Simulation summary

rock salt MgO, complex formed by a scandium atom occupying a magnesium lattice site and a boron atom occupying a magnesium lattice site (Sc_Mg–B_Mg), defect charge +2, Cs point symmetry / PBEsol at r2SCAN's lattice / average distance between the defect B atom and 3 neighboring O atoms 1.413 Å